{"formula": "Ba2LuSbO6", "sg": "Fm-3m", "xc": "r2SCAN", "density [g/cm³]": 7.57, "energy above competing phases [meV/atom]": -120, "cohesive energy [eV/atom]": 5.75}
{"formula": "monoclinic Bi₂BaO₄", "sg": "C2/m", "xc": "r2SCAN+rVV10", "density [g/cm³]": 7.78, "energy above competing phases [meV/atom]": -11, "cohesive energy [eV/atom]": 4.52}
{"formula": "monoclinic HfDyF₇", "sg": "P2₁", "xc": "r2SCAN", "density [g/cm³]": 5.72, "energy above competing phases [meV/atom]": 17}
{"formula": "triclinic NiBiO₃", "sg": "P1̄", "xc": "r2SCAN+U", "density [g/cm³]": 8.87, "energy above competing phases [meV/atom]": 26}
{"formula": "CeZr3O8", "sg": "I-42m", "xc": "r2SCAN", "density [g/cm³]": 6.32, "energy above competing phases [meV/atom]": 55, "cohesive energy [eV/atom]": 7.33}
{"formula": "tetragonal Sr₃Ge₂O₇", "sg": "I4/mmm", "xc": "r2SCAN", "density [g/cm³]": 5.93, "energy above competing phases [meV/atom]": 76, "cohesive energy [eV/atom]": 5.33}
{"formula": "monoclinic NbMnSe₅", "sg": "P2₁/m", "xc": "r2SCAN+rVV10", "density [g/cm³]": 5.86, "energy above competing phases [meV/atom]": 9, "cohesive energy [eV/atom]": 4.13, "states at Fermi level [per eV per atom]": 0.33}
{"formula": "rhombohedral Ir₃Lu₂Si", "sg": "R3̄m", "xc": "r2SCAN", "density [g/cm³]": 15.78, "energy above competing phases [meV/atom]": -16, "cohesive energy [eV/atom]": 6.84, "states at Fermi level [per eV per atom]": 0.55}
{"formula": "cubic RhLiO₂", "xc": "r2SCAN+rVV10", "density [g/cm³]": 6.26, "energy above competing phases [meV/atom]": 10, "cohesive energy [eV/atom]": 4.73}
{"formula": "rhombohedral Ta₁₆Cr₁₅PoO₈₈", "sg": "R3m", "xc": "r2SCAN+rVV10", "density [g/cm³]": 5.16, "energy above competing phases [meV/atom]": 26, "cohesive energy [eV/atom]": 6.01}
{"formula": "tetragonal Al₂Ir₂La", "sg": "P4/nmm", "xc": "r2SCAN", "density [g/cm³]": 10.15, "energy above competing phases [meV/atom]": -18, "cohesive energy [eV/atom]": 6.04, "states at Fermi level [per eV per atom]": 0.41}
{"formula": "cubic Co₅O₈", "sg": "F4̄3m", "xc": "r2SCAN", "density [g/cm³]": 5.58, "energy above competing phases [meV/atom]": 59, "cohesive energy [eV/atom]": 4.78, "states at Fermi level [per eV per atom]": 0.75}